DFT results

- LiGeBiSe3 [Cm]: r2SCAN+rVV10+SOC (remark: doubtful: it includes the strain energy of another functional's geometry) energy relative to the P3m1 order with 33% unlike pairs 8.781 meV/atom
- Sn3S2Se2Te2 [P-3m1], ordered, space group P3m1, 17% unlike pairs: PET-OMat-S (machine-learned potential) (remark: doubtful: it includes the strain energy of another functional's geometry) energy relative to the P3m1 order with 33% unlike pairs -0.605 meV/atom
- Zr3S2Se2Te2 [P3m1], ordered, space group P3m1, 17% unlike pairs: HSE06+D3(BJ) (remark: doubtful: it includes the strain energy of another functional's geometry) energy relative to the P3m1 order with 33% unlike pairs 3.493 meV/atom
- Ga3PAsSb [P3m1], ordered, space group P3m1, 17% unlike pairs: hybrid DFT (HSE06) (remark: doubtful: it includes the strain energy of another functional's geometry) energy relative to the P3m1 order with 33% unlike pairs -0.643 meV/atom
- InAlBAs3 [P3m1], ordered, space group P3m1, 50% unlike pairs: GAM (remark: doubtful: it includes the strain energy of another functional's geometry) energy relative to the P3m1 order with 33% unlike pairs -38.93 meV/atom